bixbyite In₂O₃ (space group Ia3̄, No. 206), point defect Y_In, charge +1, spin 1/2, on the In site with 6 O at a mean 2.19 Å, about C2 symmetry, nucleus: In with 6 O at 2.12 to 2.23 Å, 4.96 Å from the atom with the most spin, mean of 2 alike by PBEsol on HSE06 geometries (remark: the isotropic part lacks core polarization) => isotropic ¹¹⁵In hyperfine coupling a -16.7 MHz, axial ¹¹⁵In hyperfine coupling b (A∥ = a + 2b) 0.69 MHz